When Br3ClI2Rb2W (No. 42) is calculated with PBEsol, the calculated band gap E_g is 0.00 eV.
We ran BLYP on Mn2V (No. 227) and found that its calculated band gap E_g is 0.00 eV.
We ran PBEsol on BiCo2MgO6 (No. 146) (under 16 GPa) and found that its calculated band gap E_g is 0.00 eV.
When AsIn3PSb (No. 6) (ε_[100] = -2.4%, uniaxial) is calculated with SCAN, the calculated band gap E_g is 0.00 eV.